DFT results

HISS predicts that a Ge dangling bond (backed by two Ge and one O) near the interface of Al2O3 on Ge(001) (0.8 Å into the Ge from interface 1, the upper (001) face of Ge against Al2O3) (remark: one site in one model; the same calculation in HSE06 failed its lab check on Si and SiC) has an effective correlation energy U (charge 0) of 0.59 eV.